DFT results

compound & symmetry & functional & remark & CuHg$_{2}$BSe$_{4}$–CuZn$_{2}$BSe$_{4}$ mixing energy (I-4 endmembers as reference) [meV atom⁻¹] \\
\hline
CuZnHgBSe4 & C2 & WC & doubtful: it includes the strain energy of another functional's geometry & -10.92 \\